Simulation summary

Within DFT (PBEsol), BaSrTl2I6 (R3) (+4.5% uniaxial strain along [0001], other dimensions held) is found to have an orientationally averaged effective hole mass (harmonic average) of 0.890 m_0, a median energy of optical excitations of 5.495 eV, a ΔE vs. the undeformed cell of 4.150 meV per atom and a uniaxial normal stress (compression negative) of 0.653 GPa.
sodium lithium zinc sulfide (NaLiZnS2) (P3m1) ((0001) plane strained biaxially by +1.5%, remaining dimensions unchanged) was studied in HSE12, where its CBM effective mass equals 0.23 m_0.
Within DFT (PBEsol), strontium lead selenide (SrPb2Se3) (Immm) is found to have a bulk modulus of 51 GPa.
Rh5Al3 (Cmmm) (-0.5% biaxial strain in the (001) plane) was studied in MACE-MPA-0 (machine-learned potential), where its ΔE vs. the undeformed cell equals 0.678 meV per atom and its mean in-plane stress σ_∥ (positive = tensile) equals -1.584 GPa.
Pb2Mg6Se4Te3S (Fmm2) ((001) plane strained biaxially by -3%, remaining dimensions unchanged) was studied in DFT (PBEsol), where its ΔE vs. the undeformed cell equals 14.26 meV per atom and its mean in-plane stress σ_∥ (positive = tensile) equals -2.591 GPa.
germanium tetrabromide (GeBr4) (I-42m) (at 6 GPa) was studied in PBEsol+D3, where its CBM effective mass equals 0.53 m_0.
GaBPAs (R3m) (-1.2% biaxial strain parallel to (0001)) was studied in DFT (r2SCAN) (remark: without LO-TO splitting), where its highest phonon wavenumber at q = 0 (without LO–TO splitting) equals 718 cm⁻¹.
Ta5AgIn4 intermetallic (P4/mmm) was studied in r2SCAN+rVV10, where its electronic density of states near the Fermi level (within about 0.2 eV) equals 0.532 states/eV per atom.
Within DFT (PBEsol), SnSiO4 (R3m) is found to have a formation enthalpy of -2.05 eV atom⁻¹.
Within DFT (r2SCAN), cesium tetrafluoroargentate(III) (CsAgF4) (P4/mmm) (fixed CsCuF4 cell) is found to have an avg. NN distance r_NN of 2.127 angstrom and an average of the 6 shortest interatomic distances from the Ag site of 1.956 angstrom.
Within DFT (r2SCAN), Sr2Au10AlGa intermetallic (P-4m2) is found to have a unit cell dimension a of 7.205 angstrom, a lattice parameter c of 5.327 angstrom, a calculated density of 13.46 g/cc, an avg. NN distance r_NN of 2.802 angstrom, a minimum first-shell distance around Au of 2.663 angstrom and a maximum distance from Au to its first-shell neighbors of 3.326 angstrom.
Tl2YBiS4 (P2/m) was studied in vdW-DF3-opt2, where its theoretical energy band gap equals 0.71 eV.